First-principles data

With r2SCAN, we obtain for BaPdHg [No. 194] a D_calc of 8.50 g/cc, a formation energy with respect to competing phases of -19 meV atom⁻¹, a cohesive energy of 2.83 eV per atom and an electronic DOS g(E_F) of 0.38 per eV per atom. With r2SCAN+rVV10, we obtain for RbAuC₄ [No. 69] a D_calc of 5.21 g/cc, a formation energy with respect to competing phases of -2 meV atom⁻¹, a cohesive energy of 6.02 eV per atom and an electronic DOS g(E_F) of 0.17 per eV per atom. With r2SCAN, we obtain for R-Nb₂O₅ a D_calc of 4.50 g/cc, a formation energy with respect to competing phases of 8 meV atom⁻¹ and a cohesive energy of 6.75 eV per atom. In the lab, Nb2O5 (phase not stated) shows a density of 4.47 g/cm³ and a cohesive energy of 6.85 eV per atom (atomization enthalpy at 298 K, from measured heats, thermochemical cycle). Calculations on Li₂Ca₃N₆ [No. 193] with r2SCAN+rVV10 yield a D_calc of 2.70 g/cc, a formation energy with respect to competing phases of 82 meV atom⁻¹, a cohesive energy of 4.14 eV per atom and an electronic DOS g(E_F) of 0.24 per eV per atom. With optB86b-vdW, we obtain for La₂PI₂ [No. 164] a D_calc of 5.37 g/cc, a formation energy with respect to competing phases of -49 meV atom⁻¹ and an electronic DOS g(E_F) of 0.38 per eV per atom. Calculations on NbC [No. 194] with r2SCAN yield a D_calc of 7.34 g/cc, a formation energy with respect to competing phases of 384 meV atom⁻¹, a cohesive energy of 7.28 eV per atom and an electronic DOS g(E_F) of 0.42 per eV per atom. Measurements on NbC (NaCl type, Fm-3m) find a density of 7.85 g/cm³ (X-ray density) and a cohesive energy of 8.16 eV per atom. With r2SCAN, we obtain for CaY₄Si₃ [No. 162] a D_calc of 3.96 g/cc, a cohesive energy of 4.80 eV per atom and an electronic DOS g(E_F) of 0.291 per eV per atom. Calculations on GeIBr [P3m1] with r2SCAN+rVV10 yield a D_calc of 4.81 g/cc, a formation energy with respect to competing phases of 10 meV atom⁻¹ and a cohesive energy of 2.76 eV per atom.